{"compound": "amorphous 1:3:6 indium-gallium-zinc oxide", "system": "Zn atom (bonded to 4 O; to 5 O without the defect; 3.15 Å from the defect) at interstitial H (charge -1; as a hydroxyl; nearest metals Zn at 2.4 Å, Ga at 2.4 Å, Ga at 2.6 Å, Ga at 2.8 Å and Zn at 3.1 Å)", "method": "r2SCAN meta-GGA", "remark": "not checked against measurements; a learned potential made the glass; metals trap two of the electrons, and in HSE06 such forms are almost never as stable as charge +1; without the cell's charged background, about 0.2 eV higher per unit of positive charge; with the core hole its sign may differ", "initial-state contribution to the Zn 1s binding energy shift from the average over Zn atoms in the defect-free film [eV]": 0.10, "defect-induced initial-state shift in the Zn 1s binding energy of the same atom [eV]": 0.14}